{"formula": "NbIrZn", "sg": "P-62m", "xc": "r²SCAN", "E_form [eV/atom]": -0.47}
{"formula": "ScTi2N2", "sg": "P-3m1", "xc": "r²SCAN", "E_form [eV/atom]": -1.63}
{"formula": "Y2Ni2In", "sg": "Cmmm", "xc": "r²SCAN", "E_form [eV/atom]": -0.54}
{"formula": "Sc5Si2Bi2", "sg": "Cmce", "xc": "r²SCAN", "E_form [eV/atom]": -0.85}